Computed values

crystal & method & 3d-projected electron count per V site in the occupied bands & occupied V 3d band centre relative to E$_{F}$ [eV] & 3p-projected electron count per S site in the occupied bands & occupied S 3p band centre relative to E$_{F}$ [eV] \\
\hline
1T-vanadium disulfide & r²SCAN+rVV10 & 3.7 & -3.00 & 4.4 & -3.54 \\